DFT results

| crystal | symmetry | system | method | result |
|---|---|---|---|---|
| Mn₂Ir | Cmcm | - | PBEsol+DMFT at 600 K with a fixed double counting, paramagnetic | energy gap from paramagnetic DMFT 0.0 eV; maximum root-mean-square z component of the instantaneous local moment in DMFT 3.62 μB; largest screened local moment along one axis from paramagnetic DMFT 3.40 μB |
| Mn₂GaC MAX phase | - | double counting: fixed, bands: r2scan, kelvin: 600 | r2SCAN+DMFT at 600 K with a fixed double counting, paramagnetic | energy gap from paramagnetic DMFT 0.0 eV |
| Mn₅FeAl₃B₆ | Amm2 | double counting: fixed, bands: r2scan, kelvin: 600 | r2SCAN+DMFT at 600 K with a fixed double counting, paramagnetic | energy gap from paramagnetic DMFT 0.0 eV; largest screened local moment along one axis from paramagnetic DMFT 0.80 μB; maximum root-mean-square z component of the instantaneous local moment in DMFT 1.88 μB |
| CaMn₄C₃ | P4/mmm | double counting: fixed, bands: pbesol, kelvin: 600 | PBEsol+DMFT at 600 K with a fixed double counting, paramagnetic | energy gap from paramagnetic DMFT 0.0 eV; m*/m_band (DMFT) 2.37; DMFT Sommerfeld coefficient Cel/T per formula unit 49.0 mJ/(mol K²); largest screened local moment along one axis from paramagnetic DMFT 1.06 μB; maximum root-mean-square z component of the instantaneous local moment in DMFT 2.18 μB |
| TiWFe₃Be | P6₃mc | double counting: fixed, bands: r2scan, kelvin: 600 | r2SCAN+DMFT at 600 K with a fixed double counting, paramagnetic | energy gap from paramagnetic DMFT 0.0 eV; largest screened local moment along one axis from paramagnetic DMFT 0.62 μB; maximum root-mean-square z component of the instantaneous local moment in DMFT 1.82 μB |
| K₄HfTi₃Te₈ | R3̄m | double counting: fixed, bands: pbesol, kelvin: 600 | PBEsol+DMFT at 600 K with a fixed double counting, paramagnetic | energy gap from paramagnetic DMFT 0.0 eV; m*/m_band (DMFT) 2.51; DMFT Sommerfeld coefficient Cel/T per formula unit 122.3 mJ/(mol K²); largest screened local moment along one axis from paramagnetic DMFT 1.19 μB; maximum root-mean-square z component of the instantaneous local moment in DMFT 1.79 μB |
| Pd2TiTl | Fm-3m | double counting: fixed, bands: r2scan, kelvin: 600 | r2SCAN+DMFT at 600 K with a fixed double counting, paramagnetic | energy gap from paramagnetic DMFT 0.0 eV; m*/m_band (DMFT) 1.21; DMFT Sommerfeld coefficient Cel/T per formula unit 8.6 mJ/(mol K²); largest screened local moment along one axis from paramagnetic DMFT 0.24 μB; maximum root-mean-square z component of the instantaneous local moment in DMFT 1.58 μB |
| Zr₉CoPd₈CuPb₉ | I4̄m2 | double counting: fixed, bands: r2scan, kelvin: 300 | r2SCAN+DMFT at 300 K with a fixed double counting, paramagnetic | energy gap from paramagnetic DMFT 0.0 eV; largest screened local moment along one axis from paramagnetic DMFT 0.80 μB; maximum root-mean-square z component of the instantaneous local moment in DMFT 1.45 μB |
| Rh₃V₂O₁₀ | P4̄2₁m | double counting: following, bands: pbesol, kelvin: 600 | PBEsol+DMFT at 600 K, paramagnetic | energy gap from paramagnetic DMFT 0.0 eV; largest screened local moment along one axis from paramagnetic DMFT 0.33 μB; maximum root-mean-square z component of the instantaneous local moment in DMFT 1.38 μB |
| NiPd3Cu4 | Im-3m | double counting: fixed, bands: r2scan, kelvin: 600 | r2SCAN+DMFT at 600 K with a fixed double counting, paramagnetic | energy gap from paramagnetic DMFT 0.0 eV; largest screened local moment along one axis from paramagnetic DMFT 0.60 μB; maximum root-mean-square z component of the instantaneous local moment in DMFT 0.99 μB |
| Co₂Pd₂Te | Fdd2 | double counting: fixed, bands: pbesol, kelvin: 600 | PBEsol+DMFT at 600 K with a fixed double counting, paramagnetic | energy gap from paramagnetic DMFT 0.0 eV; m*/m_band (DMFT) 4.10; DMFT Sommerfeld coefficient Cel/T per formula unit 142.8 mJ/(mol K²); largest screened local moment along one axis from paramagnetic DMFT 1.30 μB; maximum root-mean-square z component of the instantaneous local moment in DMFT 1.72 μB |
| Ti2V3H | I-4m2 | double counting: fixed, bands: pbesol, kelvin: 600 | PBEsol+DMFT at 600 K with a fixed double counting, paramagnetic | energy gap from paramagnetic DMFT 0.0 eV; m*/m_band (DMFT) 1.34; DMFT Sommerfeld coefficient Cel/T per formula unit 27.5 mJ/(mol K²); largest screened local moment along one axis from paramagnetic DMFT 0.50 μB; maximum root-mean-square z component of the instantaneous local moment in DMFT 1.99 μB |